First-principles data

formula; case; method; remark; result
amorphous InGaZnO4 (cooled at 270 K/ps); "O atom (bonded to 2 In and 1 Zn; 2.88 Å from the defect) at interstitial H (charge -1; as H on metal; nearest metals Ga at 1.7 Å, In at 2.0 Å, In at 2.7 Å, Ga at 3.1 Å and Ga at 3.1 Å)"; HSE06 on r2SCAN geometries; "such values missed their lab check; a learned potential made the glass; usually not the lowest form at this charge"; ¹⁷O quadrupole coupling constant (C_Q) 5.99 MHz
amorphous indium-gallium oxide (1:2 In:Ga); O atom (bonded to 3 Ga at 1.84 to 1.96 Å) (the lower in coupling of 2 such), no defects, quench #2; r2SCAN with semicore states; "such values missed their lab check; a learned potential made the glass"; ¹⁷O quadrupole coupling constant (C_Q) 5.22 MHz
amorphous indium-zinc oxide (1:2 In:Zn); "O atom (bonded to 2 In and 2 Zn; 3.92 Å from the defect) at an O vacancy holding one H (charge +1; as H on metal; the missing O was bonded to 2 In and 2 Zn; nearest metals Zn at 2.0 Å, Zn at 2.1 Å, In at 2.1 Å, In at 2.4 Å and Zn at 3.4 Å)"; r2SCAN; "such values missed their lab check; a learned potential made the glass"; "¹⁷O quadrupole coupling constant (C_Q) -1.91 MHz; η_Q 0.54"
amorphous Ga-Zn oxide (Ga:Zn = 5:1); O atom (bonded to 3 Ga at 1.84 to 1.90 Å), defect-free, quenched sample 2; HSE06 on r2SCAN geometries; "such values missed their lab check; a learned potential made the glass"; ¹⁷O quadrupole coupling constant (C_Q) 4.58 MHz
amorphous In-Ga-Zn oxide (In:Ga:Zn = 2:1:1); "O atom (of a hydroxyl; neighbours Zn at 2.06 Å (which has 5 O), Ga at 2.08 Å (5 O), In at 2.12 Å (6 O); H at 0.997 Å; 1.0 Å from the defect) at interstitial H (charge +1; as a hydroxyl; nearest metals Zn at 2.5 Å, Ga at 2.5 Å, In at 2.6 Å, Ga at 2.7 Å and In at 2.8 Å)"; LAK on r2SCAN geometries; "such values missed their lab check; a learned potential made the glass"; "¹⁷O quadrupole coupling constant (C_Q) -4.69 MHz; η_Q 0.20"
amorphous indium-gallium oxide (3:1 In:Ga); "O atom (bonded to 2 In and 1 Ga; 3.46 Å from the defect) at an O vacancy (charge 0; the missing O was bonded to 1 In and 2 Ga; nearest metals Ga at 1.6 Å, Ga at 1.9 Å, In at 2.0 Å, Ga at 3.2 Å and In at 3.2 Å)"; HSE06 on r2SCAN geometries; "such values missed their lab check; a learned potential made the glass"; ¹⁷O quadrupole coupling constant (C_Q) 5.03 MHz
amorphous In-Ga-Zn oxide (In:Ga:Zn = 5:1:3); "O atom (bonded to 3 In and 1 Zn; 2.93 Å from the defect) at interstitial H (charge -1; as a hydroxyl; nearest metals Zn at 2.4 Å, In at 2.5 Å, In at 2.6 Å, In at 2.9 Å and In at 3.1 Å)"; r2SCAN; "such values missed their lab check; a learned potential made the glass; it may ionize in a larger cell; metals trap two of the electrons, and in HSE06 such forms are almost never as stable as charge +1; includes a lasting rearrangement of the glass; the sign means little, as η is near 1"; "¹⁷O quadrupole coupling constant (C_Q) -1.10 MHz; η_Q 0.90"
a-InGaZnO (In:Ga:Zn = 1:1:2); "O atom (bonded to 3 In and 1 Zn; 3.08 Å from the defect) at an O vacancy holding one H (charge -1; as H on metal; the missing O was bonded to 1 In and 2 Zn; nearest metals Zn at 1.9 Å, Zn at 2.3 Å, Zn at 2.9 Å, In at 2.9 Å and Zn at 3.3 Å)"; LAK on r2SCAN geometries; "such values missed their lab check; a learned potential made the glass; it may ionize in a larger cell; metals trap two of the electrons, and in HSE06 such forms are almost never as stable as charge +1; includes a lasting rearrangement of the glass"; ¹⁷O quadrupole coupling constant (C_Q) -2.23 MHz
amorphous In2O3; O atom (bonded to 4 In at 2.12 to 2.32 Å), defect-free, quenched sample 2; HSE06 on r2SCAN geometries; "such values missed their lab check; a learned potential made the glass"; ¹⁷O quadrupole coupling constant (C_Q) -1.61 MHz
a-InGaZnO (In:Ga:Zn = 2:1:2); "O atom (bonded to 1 In, 1 Ga and 2 Zn; 3.20 Å from the defect) at interstitial H (charge +1; as a hydroxyl; nearest metals In at 2.5 Å, Zn at 2.7 Å, In at 2.8 Å, Ga at 2.9 Å and In at 3.1 Å)"; HSE06 on r2SCAN geometries; "such values missed their lab check; a learned potential made the glass"; ¹⁷O quadrupole coupling constant (C_Q) -2.21 MHz
amorphous In-Ga-Zn oxide (In:Ga:Zn = 1:2:1); "O atom (bonded to 2 In and 1 Ga; 2.99 Å from the defect) at interstitial H (charge +1; as a hydroxyl; nearest metals In at 2.7 Å, Ga at 2.9 Å, In at 2.9 Å, Ga at 3.2 Å and Ga at 3.3 Å)"; HSE06 on r2SCAN geometries; "such values missed their lab check; a learned potential made the glass; includes a lasting rearrangement of the glass"; ¹⁷O quadrupole coupling constant (C_Q) 5.75 MHz
amorphous gallium-zinc oxide (1:2 Ga:Zn); "O atom (of a hydroxyl; neighbours Zn at 1.93 Å (which has 4 O), Zn at 2.01 Å (4 O); H at 0.970 Å; 0.97 Å from the defect) at interstitial H (charge +1; as a hydroxyl; nearest metals Zn at 2.5 Å, Zn at 2.7 Å, Zn at 2.8 Å, Ga at 2.8 Å and Ga at 3.1 Å)"; HSE06 on r2SCAN geometries; "such values missed their lab check; a learned potential made the glass; includes a lasting rearrangement of the glass; the sign means little, as η is near 1"; "¹⁷O quadrupole coupling constant (C_Q) -6.74 MHz; η_Q 0.99"